DFT results

ωB97M-V//r²SCAN+rVV10 gives the reaction O-[C3H9Si]* + AlEt3 → O-AlEt2* + [C3H9Si]Et (AlEt3 = triethylaluminium) at a full inhibitor layer of (dimethylamino)trimethylsilane (bound by SiMe3(NMe2) + H* → SiC3H9* + C2H7N; 2.8 per nm²), less one molecule per cell, on a-SiO2 slab with 4.1 surface OH per nm² (lateral cell area: 1.45 nm²) (remark: not checked against measurements; one patch of a glass that a learned potential made; the slab has a lower form) a transition-state energy referenced to the reactants at infinite separation of 1.10 eV, a ΔE‡ (from the adsorbed state) of 2.25 eV, a reaction energy from the separated reactants to the adsorbed products of -1.42 eV and a reaction energy to the fully separated products, referenced to the separated reactants of -1.05 eV.

r²SCAN predicts that interstitial Co in ZrN (space group Fm-3m) (remark: not checked against measurements) has a Co defect formation energy (reference: elemental bulk Co) of 6.06 eV.

optB88-vdW//rev-vdW-DF2 gives HCl(ads) on Si-terminated t-MoSi2(112) (Cl precoverage = 3.2 nm⁻²) (simulation cell of 1.24 nm² in the surface plane) (remark: the same calculation in rev-vdW-DF2 missed its lab check on clean surfaces) an adsorption energy (negative values indicate binding) of -0.40 eV and an adsorption energy difference from the bare surface (positive if weaker) of -0.09 eV.

r²SCAN gives substitutional N at the O site in low-density amorphous InGaZnO4 (ρ = 5.24 g/cm³) (3-fold O site, pre-defect distances 1.81/1.86 Å to Ga and 2.00 Å to Zn) (remark: a learned potential made the glass; not checked against measurements, and a related check on crystals missed; the RPA puts such levels lower in energy; one site in one model; includes a lasting rearrangement of the glass; in a larger cell the conduction band may take its electrons) a (+/-) CTL below the CBM of 0.66 eV.

r²SCAN+rVV10//rev-vdW-DF2 predicts that the decomposition of SiCl2* into SiCl* and Cl* over Ni/Si-terminated NiSi(010) (lattice constants ordered b < a < c) (remark: not checked against measurements) has a reaction energy at infinite separation of the adsorbed species of -0.32 eV.

r²SCAN+rVV10//rev-vdW-DF2 gives the reaction CO2* → CO* + O* on Ru(0001) precovered with 5.9 CO per nm² (1.02 nm² cell) (remark: the same calculation in rev-vdW-DF2 missed its lab check on clean surfaces' barriers) a barrier height from the adsorbed reactant to the transition state of 0.42 eV, a reverse activation barrier from the separately adsorbed products of 1.65 eV and a change in apparent activation energy relative to the clean surface, both measured from the gas phase of 0.15 eV.

r²SCAN gives a Ga atom (with a share of the trapped electrons; neighbours O at 1.84, 1.85 and 1.92 Å; nearest metal Ga at 2.51 Å; 1.55 Å from the defect) at an O vacancy (charge 0; the missing O was bonded to 1 In and 3 Ga; nearest metals Ga at 1.4 Å, Ga at 1.5 Å, Ga at 2.4 Å, In at 2.4 Å and Ga at 3.2 Å) in a-InGaZnO (In:Ga:Zn = 1:3:2) (remark: not checked against measurements; a learned potential made the glass; with the core hole its sign may differ) an initial-state chemical shift of the Ga 1s binding energy from its mean in the defect-free film of 0.05 eV and a defect-induced initial-state shift in the Ga 1s binding energy of the same atom of 0.10 eV.

LAK on r²SCAN geometries predicts that an O atom (bonded to 1 In, 1 Ga and 1 Zn; 3.22 Å from the defect) at an O vacancy holding one H (charge +1; as H on metal; the missing O was bonded to 2 In and 2 Zn; nearest metals Zn at 1.8 Å, Zn at 2.0 Å, In at 2.3 Å, In at 2.6 Å and Ga at 3.4 Å) in a-InGaZnO (In:Ga:Zn = 2:1:1) (remark: such values missed their lab check; a learned potential made the glass) has an oxygen-17 quadrupolar coupling C_Q of 4.17 MHz.

r²SCAN ΔSCF on HSE06 geometries gives a C atom (bonded to 1 N at 1.54 Å and 3 Si at 1.90 to 1.94 Å; bonded to the added N; 3.7 Å into the 4H-SiC from the interface at the Si face (0001) of 4H-SiC) at a C vacancy with 3 N in place of 3 Si beside it (charge -3; 3.8 Å into the 4H-SiC from the interface at the Si face (0001) of 4H-SiC) in a stack of SiO2 on 4H-SiC(0001) and (000-1) (remark: atoms' shifts narrowly missed their lab check; one small model of the interface; includes a wider rearrangement of the stack; atoms move off their sites) a change in the same atom's C 1s binding energy on introducing the defect of 0.36 eV.

PBEsol ΔSCF on r²SCAN+rVV10 geometries predicts that a Cl atom (bonded to Si of the surface) of reacted MoCl5 (split into Cl3Mo (on Co and Si), Cl (on Co and Si) and Cl (on Si)) on bare CoSi2(111), ending in a Si-Co-Si trilayer (coverage 0.91 per nm²) (remark: its lab check passed, but had no case like this; other products may be lower) has an E_B(Cl 2p3/2) (E_F = 0, calibrated to one experimental line) of 198.37 eV.

r²SCAN predicts that the Ta interstitial in zinc blende AlAs has a Q_Bader(Ta), q = +2 of 0.59 e, a Q_Bader(Ta), q = +1 of 0.23 e and a Q_Bader(Ta), q = 0 of -0.09 e.

optB88-vdW gives XeF2 on unpassivated C54-TiSi2(001) (coverage 0.64 per nm², reacted: split into Xe (on Ti) and 2 × F (on Ti), 2 Xe-F bonds opened) (remark: the thin slab distorts; the surface is metastable, as it has a lower form) a shortest bond from adsorbate F to surface Ti of 1.81 Å.

ωB97M-V//ωB97X-D3(BJ) gives the gas-phase dissociation Zr(MeCp)(OMe)⁺ → Zr(OMe) + MeCp⁺ (remark: not checked against measurements; a ground state's spin is unsure) an energy change on dissociation at 0 K of 6.87 eV.

HSE06 on r²SCAN geometries predicts that a Ga atom (bonded to 5 O; 2.47 Å from the defect) at interstitial H (charge -1; as a hydroxyl; nearest metals Ga at 2.5 Å, Ga at 2.6 Å, Ga at 2.6 Å, Ga at 2.6 Å and In at 2.6 Å) in a-InGaZnO (In:Ga:Zn = 1:2:1) (remark: such values missed their lab check; a learned potential made the glass; metals trap two of the electrons, and in HSE06 such forms are almost never as stable as charge +1) has a ⁷¹Ga QCC (C_Q) of -21.4 MHz.

harmonic transition-state theory on r²SCAN+rVV10//rev-vdW-DF2 predicts that C2H5* dissociation into CH3* and CH2* on W(110) (remark: the same calculation in rev-vdW-DF2 missed its lab check on barriers) has a log10(k_f/s⁻¹) at 200 °C of 1.3, a log10(k_f/s⁻¹) at 300 °C of 3.5, a log10(k_f/s⁻¹) at 400 °C of 5.1 and a log₁₀(k_−1/s⁻¹), reverse step, per site with θ = 1 for each reacting adsorbate, T = 300 °C of -4.3.

RPBE//r²SCAN+rVV10 predicts that the removal of one surface atom as NH3(g) on initially clean beta-Si3N4(10-10) after adsorption of 4.5 × 10¹⁴ HCl molecules/cm² (lateral cell area of 1.32 nm²) (remark: not checked against measurements; a rebuilt layer, which a real surface needn't reach; an upper bound) has a minimum removal energy over the sites sampled, any ligands coming from the surface of 5.53 eV.